Simulation summary

Crystal & System & Method & Remark & Result \\
\hline
β-phase Si3N4 (0001) surface with areal densities of 6.0 NH2/nm² and 6.0 NH/nm² & band of the rock of CH3 bonded to N (the lower in wavenumber of 2 such; 2 modes per cell) at the reacting site before the step N-Hf(NH2)(NEtMe)2* + NH3 → N-Hf(NH2)2(NEtMe)* + HNEtMe (earlier: Hf(NEtMe)4 binds at N-H and loses NEtMe as HNEtMe, then NH3 replaces the grafted group's NEtMe with NH2, releasing HNEtMe), 1.5 nm² per periodic cell & DFT-PBEsol & not checked against measurements; rough, from few k-points & per-cell infrared absorption intensity summed over x and y in the surface plane 7.9 km/mol \\
otherwise H-terminated Si(001)-2×1 & band of the antisymmetric deformation of SiH3 bonded to C (2 modes per cell) at the reacting site after the step Si2H6(g) → SiH3* + SiH3* (at the two atoms of one dimer (bare Si and bare C)), 2.4 nm² per periodic cell & DFT-PBEsol & not checked against measurements; the product may have lower forms; rough, from few k-points & per-cell infrared absorption intensity summed over x and y in the surface plane 120 km/mol \\
SiO2(101) (α-cristobalite, 4.9 single silanols/nm²) & band of the wag of CH2 bonded to C and N (mixed with the umbrella of CH3 bonded to C; 4 modes per cell) at the reacting site after the step O-H* + Hf(NEt2)4 → O-Hf(NEt2)3* + HNEt2, 1.6 nm² per periodic cell & r2SCAN+rVV10 & not checked against measurements; the product may have lower forms & infrared intensity I⊥ (per cell, field perpendicular to the surface plane) 19 km/mol \\
Mo(110) with no preadsorbed species & band of the rock of CH3 bonded to In and Mo (mixed with the Mo-C stretch of CH3 bonded to In and Mo; the lower in wavenumber of 2 such; one mode per cell) at the reacting site after the step InMe3 → InMe2* + Me*, 1.1 nm² per periodic cell & DFT-PBEsol & not checked against measurements; the product may have lower forms & infrared intensity I⊥ (per cell, field perpendicular to the surface plane) 0.7 km/mol \\
hydroxylated α-Al2O3(0001), with 15.3 bridging OH per nm² & band of the C-C stretch of CH bonded to two C (mixed with the bend of CH bonded to two C; the highest in wavenumber of 3 such; 2 modes per cell) at the reacting site after the step O-H* + SiPh(OMe)3 → O-SiPh(OMe)2* + MeOH, 1.4 nm² cell & DFT-PBEsol & not checked against measurements; the product may have lower forms; rough, from few k-points & per-cell infrared absorption intensity summed over x and y in the surface plane 2.9 km/mol \\
bare Ge(100), with buckled dimers (p(2×2)) & band of the Hf-N stretch of N bonded to two C, Ge and Hf (mixed with the skeletal bend at N bonded to two C, Ge and Hf; skeletal bend at Ge bonded to three Ge and N; one mode per cell) at the reacting site after the step Hf(NMe2)4 → Hf(NMe2)3* + NMe2*, 1.3 nm² cell & DFT-PBEsol & not checked against measurements; another conformer than in r2SCAN+rVV10; the product may have lower forms & infrared intensity I⊥ (per cell, field perpendicular to the surface plane) 2.7 km/mol \\
Ru(0001), with a quarter layer of O in hcp hollows (2×2) & band of the skeletal bend at N bonded to two C, Ru and Ti (mixed with the Ti-N stretch of N bonded to two C, Ru and Ti; the higher in wavenumber of 2 such; one mode per cell) at the reacting site after the step Ti(NMe2)4 → Ti(NMe2)3* + NMe2*, 1.0 nm² cell & DFT-PBEsol & not checked against measurements; the product may have lower forms & infrared intensity I⊥ (per cell, field perpendicular to the surface plane) 0.0 km/mol \\
amorphous InGaZnO4 with 6.9 OH per nm² & band of the skeletal bend at SiH2 bonded to N and O (mixed with the skeletal bend at N bonded to two C and Si; N-Si stretch of SiH2 bonded to N and O; one mode per cell) at the reacting site before the step O-H* + O-SiH2(NEt2)* → (O)2SiH2* + HNEt2 (earlier: SiH2(NEt2)2 binds at O-H and loses NEt2 as HNEt2), 1.2 nm² cell & rev-vdW-DF2 & not checked against measurements; one small patch, and a learned potential made the glass & infrared intensity I⊥ (per cell, field perpendicular to the surface plane) 0.3 km/mol \\
aminated monoclinic HfO2(001), with 3.8 bridging NH2 and 3.8 bridging OH per nm² & band of the Hf-Cl stretch of Cl bonded to Hf (the lower in wavenumber of 2 such; one mode per cell) at the reacting site after the step N-H* + HfCl4 → N-HfCl3* + HCl, 1.1 nm² cell & DFT-PBEsol & not checked against measurements; the product may have lower forms; less sure, as it couples to atoms that were held; rough, from few k-points & per-cell infrared absorption intensity summed over x and y in the surface plane 150 km/mol \\
Ir(111) with 0.25 ML of O in fcc hollows, (2×2) & band of the Ru-O stretch of O bonded to two Ir and Ru (one mode per cell) at the reacting site after the step RuCp2 → Ru(C5H5)* + C5H5*, 1.0 nm² per periodic cell & r2SCAN+rVV10 & not checked against measurements; the product may have lower forms & infrared intensity I⊥ (per cell, field perpendicular to the surface plane) 0.1 km/mol \\
Rh(111) with no preadsorbed species & band of the antisymmetric deformation of CH3 bonded to N (the higher in wavenumber of 2 such; 2 modes per cell) at the reacting site after the step SiMe3(NMe2) → SiMe3* + NMe2*, 1.0 nm² per periodic cell & rev-vdW-DF2 & not checked against measurements; the product may have lower forms & infrared intensity I⊥ (per cell, field perpendicular to the surface plane) 1.5 km/mol \\